Formula, Symmetry, Case, Functional, Remark, Result
BeZn₃O₄, #121, -, r2SCAN+D3(BJ), -, lowest optical phonon frequency at Γ (imaginary shown as negative) 143.8 1/cm; average high-frequency dielectric constant 3.880; isotropically averaged refractive index n(λ → ∞) 1.970; optical anisotropy Δn (ne − no) -0.001
TiTa₅C₆, #164, -, PET-OMat-S (machine-learned potential), -, lowest optical phonon frequency at Γ (imaginary shown as negative) 70.41 1/cm
Na₂InBiI₆, #146, -, DFT-r2SCAN, -, lowest optical phonon frequency at Γ (imaginary shown as negative) 30.06 1/cm
CoPdPt₂N, #123, on the lattice of CoPdNi2N, DFT-r2SCAN, -, lowest optical phonon frequency at Γ (imaginary shown as negative) -162.6 1/cm
SrHfO3, R-3c, -, DFT-PBEsol, -, lowest optical phonon frequency at Γ (imaginary shown as negative) -41.44 1/cm; average high-frequency dielectric constant 4.473; isotropically averaged refractive index n(λ → ∞) 2.115; optical anisotropy Δn (ne − no) -0.031
ordered Ba₀.₅Ca₀.₅AuZn, #164, -, PET-MAD-S 1.6 (machine-learned potential), -, lowest optical phonon frequency at Γ (imaginary shown as negative) 52.26 1/cm
Y2ZnSnN4, Pm, -, DFT-PBEsol, -, lowest optical phonon frequency at Γ (imaginary shown as negative) 57.93 1/cm
ordered In₀.₇₅Ga₀.₂₅P₀.₅Sb₀.₅, #8, at 1 GPa, DFT-PBEsol, -, lowest optical phonon frequency at Γ (imaginary shown as negative) 30.07 1/cm
rhombohedral Sb, R-3m, +2.25% shear strain between [1-100] and [0001], DFT-PBEsol, -, lowest optical phonon frequency at Γ (imaginary shown as negative) 88.87 1/cm
Ag2ZnSnS4, I-4, at 2 GPa, DFT-HSE06, -, lowest optical phonon frequency at Γ (imaginary shown as negative) 33.68 1/cm
TiIr7, Fm-3m, -1% biaxial strain in the (001) plane, PET-OMat-S (machine-learned potential), -, lowest optical phonon frequency at Γ (imaginary shown as negative) 95.44 1/cm
CoAu₂In₂, #156, -, DFT-r2SCAN, -, lowest optical phonon frequency at Γ (imaginary shown as negative) 68.63 1/cm
W₂NiAl₃, #166, -, DFT-r2SCAN, -, lowest optical phonon frequency at Γ (imaginary shown as negative) 120.0 1/cm
Cu₃TaS₂Te₂, #35, +1.5% uniaxial strain along [010], DFT-PBEsol, -, lowest optical phonon frequency at Γ (imaginary shown as negative) 67.98 1/cm; average high-frequency dielectric constant 8.258; isotropically averaged refractive index n(λ → ∞) 2.874
LaReSi₂, #63, on the lattice of LaMnSi2, SevenNet-0 (machine-learned potential), -, lowest optical phonon frequency at Γ (imaginary shown as negative) 62.00 1/cm
BiMoN₃, #63, -, DFT-r2SCAN, -, lowest optical phonon frequency at Γ (imaginary shown as negative) 18.99 1/cm
Ge₉C, #160, -, DFT-PBEsol, -, lowest optical phonon frequency at Γ (imaginary shown as negative) 46.53 1/cm
Sc3C2, P-3m1, -, DFT-r2SCAN, -, lowest optical phonon frequency at Γ (imaginary shown as negative) 132.0 1/cm
Rb₄RuO₄, #12, -, DFT-r2SCAN, -, lowest optical phonon frequency at Γ (imaginary shown as negative) 74.20 1/cm
BaAu₂SiTe₃Se, #1, -, DFT-PBEsol, -, lowest optical phonon frequency at Γ (imaginary shown as negative) 22.48 1/cm
TiV2Ru, F-43m, at 9 GPa, PET-MAD-S 1.6 (machine-learned potential), -, lowest optical phonon frequency at Γ (imaginary shown as negative) 233.2 1/cm
AgCd2InS4, I-42m, at 1.5 GPa, DFT-PBEsol, -, lowest optical phonon frequency at Γ (imaginary shown as negative) 39.04 1/cm
ordered Hf₀.₅Zr₀.₅STe, #8, +2% biaxial strain in the (100) plane, rVV10, -, lowest optical phonon frequency at Γ (imaginary shown as negative) 56.41 1/cm
AgGa₃As₂Te₂, #115, -, DFT-r2SCAN, -, lowest optical phonon frequency at Γ (imaginary shown as negative) 25.74 1/cm
Cr₂S₃ (chromium(III) sulfide), #167, -, DFT-PBEsol, -, lowest optical phonon frequency at Γ (imaginary shown as negative) 165.9 1/cm
CaMg₂Ag₃, #123, -, MACE-MPA-0 (machine-learned potential), -, lowest optical phonon frequency at Γ (imaginary shown as negative) 62.87 1/cm
Sr2IBr3, P-4m2, -, MACE-MPA-0 (machine-learned potential), -, lowest optical phonon frequency at Γ (imaginary shown as negative) 22.03 1/cm
HfSn₂, #63, -, DFT-HSE06, -, lowest optical phonon frequency at Γ (imaginary shown as negative) 60.49 1/cm
PbRuTeO₆, #149, -, DFT-PBEsol, -, lowest optical phonon frequency at Γ (imaginary shown as negative) 79.78 1/cm
Al3NPAs, Imm2, at 7.5 GPa, DFT-PBEsol, -, lowest optical phonon frequency at Γ (imaginary shown as negative) 81.53 1/cm; isotropic average of the lattice thermal conductivity tensor at room temperature 17.82 W/(m·K); average κL at room temperature (isotopically pure) 17.83 W/(m·K)
MoAl, Cmcm, -, DFT-r2SCAN, -, lowest optical phonon frequency at Γ (imaginary shown as negative) 40.25 1/cm
RuCuBi₂O₆, #146, -, SevenNet-l3i5 (machine-learned potential), not the ground state, lowest optical phonon frequency at Γ (imaginary shown as negative) 64.24 1/cm